With r2SCAN meta-GGA, we obtain for Br substituting for Te in Pd6SnTe2 (P31m) (1 in 12) (remark: doubtful: it includes the strain energy of another functional's geometry) a substitution energy of 0.80 eV.

Calculations on the point defect Se_As (site 5 of 6) in ordered GaP0.25As0.75 (Pm) (sublattice concentration 1/12) with MACE-MPA-0 (machine-learned potential) yield a substitution energy of -0.13 eV.

Calculations on Y substituting for Ca in CaMgAl4 (F-43m) (1 in 8) with SCAN (remark: doubtful: it includes the strain energy of another functional's geometry) yield a substitution energy of -0.75 eV.

Calculations on the point defect Rh_Ir in Ir2CoGa4 (R-3m) (sublattice concentration 1/8) with DFT (PBEsol) yield a substitution energy of -0.39 eV.

With HSE06 hybrid DFT, we obtain for the point defect Te_Se (next to 2 Pb and 3 Sn) in PbSnSSe (Cm) (sublattice concentration 1/6) (remark: doubtful: it includes the strain energy of another functional's geometry) a substitution energy of 0.48 eV.

Calculations on V substituting for Zr (8-fold site) in Zr5Ga3 (P63/mcm) (1 in 20) with HSE06 hybrid DFT yield a substitution energy of 0.50 eV.

With DFT-LDA, we obtain for the point defect As_Ge in Y5Ge3C (P63/mcm) (sublattice concentration 1/12) (remark: doubtful: it includes the strain energy of another functional's geometry) a substitution energy of -1.30 eV.

Calculations on the point defect In_Si in BeAg2SiS4 (I-4) (sublattice concentration 1/5) with PET-OMAD-S (machine-learned potential) yield a substitution energy of 0.97 eV.